Computed values

r²SCAN gives Lu substituting for Sn (LuSn) in rock-salt SnSe [Fm-3m] (sublattice concentration 1/16) (remark: doubtful) a substitution energy of -3.02 eV. vdW-DF2 gives Ta3W2Ru [P4/mmm] (remark: doubtful: it includes the strain energy of another functional's geometry) an enthalpy of formation of -0.16 eV/atom.